Mo (space group I4/mmm) / DFT-PBEsol / calculated density: 10.18 g/cm3 / average nearest-neighbor distance: 2.610 Å / lattice parameter a: 2.610 Å / cell parameter along the c axis: 4.597 Å / average Mo-site bond length (12 nearest neighbors): 2.835 Å [experiment: Mo (Im-3m): density 10240 kg/m³]